| formula | space group | system | method | remark | result |
|---|---|---|---|---|---|
| tetragonal spinel ZnV2O4 | - | Se_Zn defect, 1/4 substitution | HSE06 hybrid DFT | not the ground state; doubtful: it includes the strain energy of another functional's geometry | ΔE_sub 6.4 eV |
| WTi3O8 | No. 71 | neutral V_O defect (site 1 of 3), relative to the pure elements, supercell of 36 atoms | HSE06 hybrid DFT | doubtful: it includes the strain energy of another functional's geometry | E_form 5.3 eV |
| KAlS2 | C2 | neutral K interstitial, 32-atom cell | r2SCAN+rVV10 | doubtful: the moment doesn't fit the electron count, so bands are partly filled on this k-mesh | total spin magnetic moment of the cell 0.750 Bohr magnetons; maximum local spin moment 0.030 Bohr magnetons |
| YbB2 | P6/mmm | neutral Yb vacancy, 54-atom cell, B-rich | HSE06 hybrid DFT | doubtful: it includes the strain energy of another functional's geometry | E_form 2.9 eV |
| LaGe2TaO8 | No. 82 | Ba_La defect, 1/4 substitution | r2SCAN+D3(BJ) | - | total spin magnetic moment of the cell 1 Bohr magnetons; maximum local spin moment 0.211 Bohr magnetons |
| (100) GdAu2Si2 surface | No. 139 | 4.2 Å thick film | DFT (PBEsol) | - | specific surface energy 1.3 J m-2 |
| Cs3KNa2As2 | C2/m | - | r2SCAN0 | - | calculated electronic band gap 1.3 eV |
| LaTaN2O | No. 57 | - | DFT (PBEsol) | - | formation energy from the elements -2.1 eV per atom |
| Co2Pt3Ni | P-3 | neutral Ni vacancy, 36-atom cell | r2SCAN meta-GGA | - | density of states within about 0.4 eV of the Fermi energy 0.905 states/eV per atom; degree of spin polarisation around E_F -55.76 %; total spin magnetic moment of the cell 33.87 Bohr magnetons; maximum local spin moment 2.152 Bohr magnetons |
| MgZnSe2 | No. 8 | neutral V_Mg defect (site 2 of 2), in-plane biaxial strain of +0.8%, (10-10) orientation (pseudocubic {211}), 32-atom simulation cell, elemental phases as reference | SOGGA | - | E_form 4.7 eV |
| IrB | P4/nmm | (100) surface, 17.1 Å film | HSE06 hybrid DFT | - | vacuum work function 5.0 eV |
| Sc2PTe2 | No. 166 | two-dimensional (2D) nanosheet, thickness 1 layer | rVV10 | - | cleaving energy 0.5 J m-2 |
| A15 Nb3Si | No. 223 | - | SG4 | - | density of states within about 0.4 eV of the Fermi energy 1.090 states/eV per atom |
| MgZn2Te3 | No. 119 | neutral F_i defect, relative to the pure elements, supercell of 30 atoms | TM | doubtful: it includes the strain energy of another functional's geometry | E_form -3.0 eV |
| SrO2 (strontium peroxide) | No. 63 | (100) surface plane, 10.3 Å thick film | r2SCAN meta-GGA | - | specific surface energy 0.4 J m-2 |
| Ba4PI5 | C2/m | (100) surface, 10.1 Å film | HSE06 hybrid DFT | - | valence band maximum below the vacuum level 5.1 eV |
| hexagonal GST-147 | No. 164 | Ti_Ge defect, 1/4 substitution | r2SCAN+rVV10 | - | unit-cell parameter a 4.274 Å; c-axis length 24.01 Å; average bond length at the dopant site (6 nearest neighbors) 2.882 Å; per-atom volume change ΔV/V_0 -0.246 % |
| (100) SrIr2Si2 surface | No. 129 | 4.1 Å thick film | BLYP | doubtful | density of states within about 0.2 eV of the Fermi energy 0.358 states/eV per atom |
| Ag3O2 | No. 166 | - | DFT (PBEsol) | - | density of states within about 0.4 eV of the Fermi energy 0.536 states/eV per atom |
| ScNiCu | No. 63 | - | r2SCAN meta-GGA | - | V/N 15 Å3/atom |
| Rb2NiS2 | No. 71 | - | r2SCAN meta-GGA | - | V/N 25 Å3/atom |
| W2MoCrN4 | No. 189 | - | vdW-DF2 | - | density of states within about 0.4 eV of the Fermi energy 0.534 states/eV per atom; degree of spin polarisation around E_F 3.60 %; maximum local spin moment 0.320 Bohr magnetons |
| Sb2Se2Te | No. 166 | P_Se defect, 1/14 substitution | r2SCAN meta-GGA | doubtful: it includes the strain energy of another functional's geometry | ΔE_sub 1.3 eV |
| (10-11) SrAg2Te2 surface | No. 164 | 7.1 Å thick film | N12 | - | valence band maximum below the vacuum level 4.2 eV |
| Ca3MnNiO6 | No. 167 | neutral Mn_Ni defect, relative to the pure elements, supercell of 44 atoms | r2SCAN-L | not the ground state; doubtful: it includes the strain energy of another functional's geometry | E_form -1.3 eV |
| SrCa2Pd2 | P4/mbm | (100) surface, 3.9 Å film | WC | doubtful | density of states within about 0.2 eV of the Fermi energy 0.459 states/eV per atom |
| OsOCl2 | No. 71 | two-dimensional (2D) nanosheet, 3 ML | r2SCAN meta-GGA | - | density of states within about 0.2 eV of the Fermi energy 0.216 states/eV per atom |
| LaTaO4 | Cmc21 | Te substituting for Ta, 25% Te | r2SCAN+D3(BJ) | - | total spin magnetic moment of the cell 1 Bohr magnetons; maximum local spin moment 0.175 Bohr magnetons |
| S (sulfur) | No. 154 | Cd_S defect (site 1 of 2), dopant: Cd, 11.1% | r2SCAN+D3(BJ) | - | average bond length at the dopant site (2 nearest neighbors) 2.466 Å |
| Al (aluminum) | No. 157 | Pb_Al defect (site 1 of 4), 1/54 substitution | DFT (PBEsol) | - | unit-cell parameter a 7.808 Å; c-axis length 2.877 Å; average bond length at the dopant site (11 nearest neighbors) 2.961 Å; per-atom volume change ΔV/V_0 1.907 % |
| (001) La5Ir2 surface | No. 15 | 10.9 Å thick film | MS1 | - | vacuum work function 2.8 eV |
| M-type gadolinium tantalate | - | Pb_Ta defect, 1/4 substitution | DFT (PBEsol) | - | total spin magnetic moment of the cell 27 Bohr magnetons; maximum local spin moment 6.849 Bohr magnetons |